Simulation summary

Within HSE, PtNi3 (R-3m, no. 166) is found to have a computed band gap of 0.0 eV.
A (0001)-oriented film of AuCu2Sn4 (thickness ≈ 9 Å, indices referred to the ordered cell, Pb substituted for the outermost Sn) was studied in LDA+SOC, where its computed band gap equals 0.0 eV.
Within HSE, sodium copper trifluoride (001) (Pnma, no. 62) (t_film = 5.4 Å) is found to have a computed band gap of 4.2 eV.
Within r²SCAN, NbWMo2 (100) (Immm, no. 71) (t_film = 11.1 Å) is found to have a computed band gap of 0.0 eV.
The (010) surface of HgZn2Se3 (Cc) (12.3 Å film) was studied in HSE, where its computed band gap equals 1.9 eV.
Ca2MoWO8 (P2/c, no. 13) was studied in HSE12s, where its computed band gap equals 5.2 eV.
Zr3Ti2Zn (110) (P4/mmm, no. 123) (t_film = 4.3 Å) was studied in EV93, where its computed band gap equals 0.0 eV.
Within r2SCAN+rVV10, V4W5 (C2/m, no. 12) is found to have a computed band gap of 0.0 eV.
Ti6Sn2Pt (P-62m, no. 189) was studied in HSE, where its computed band gap equals 0.0 eV.
A (11-20)-oriented film of LaNiSi2 (thickness ≈ 8 Å, indices referred to the ordered cell, Ce substituted for the outermost La) was studied in GGA-PBEsol, where its computed band gap equals 0.0 eV.
Within r²SCAN, IrIn2O6 (001) (P42/mnm, no. 136) (t_film = 19.7 Å) is found to have a computed band gap of 0.0 eV.
Within GGA-PBEsol, a (001) film of ZrTaSi (about 7 Å thick (on the ordered crystal's own axes), with Ti for the outermost Zr) is found to have a computed band gap of 0.0 eV.